DFT results

freestanding 6-cation-layer (100) slab cleaved from bulk C2/m β-Ga₂O₃, indexed on a 12.2 × 3.0 × 5.8 Å cell, 2×1 cell, bare, doped with 1 Si for Ga and 1 N for O per 35 Å² cell, dopants in the second cation layer by r²SCAN+rVV10 (remark: not checked against measurements; the k-mesh can miss a band edge) => ionisation energy (face near the dopants) 6.61 eV, ionisation energy (far face) 7.29 eV, electron affinity (face near the dopants) 4.00 eV, electron affinity (far face) 4.68 eV, calculated band gap (counting any surface states) 2.6 eV
unsupported (0001) slab of corundum-type α-Al₂O₃ (space group R3̄c) containing 7 cation layers, indexed on a 4.8 × 4.8 × 13.0 Å cell, 2×2 cell, bare, doped with 1 In for Al per 78 Å² cell, dopants in the second cation layer by one-shot HSE06 on r²SCAN+rVV10 orbitals and geometries (remark: not checked against measurements; the k-mesh can miss a band edge) => ionisation energy (face near the dopants) 7.25 eV, ionisation energy (far face) 7.37 eV, electron affinity (face near the dopants) 1.30 eV, electron affinity (far face) 1.42 eV, calculated band gap (counting any surface states) 6.0 eV